Calculated properties

## CuZnInSb2 (Pmmm, no. 47), pressure: 6 GPa
DFT-PBE results
remark: doubtful
density of states at the Fermi level: 0.399 states/eV per atom

## InBAsSb (R3m, no. 160), pressure: 1 GPa
SCAN results
density of states N(E) averaged over approximately EF ± 0.2 eV: 0.321 states/eV per atom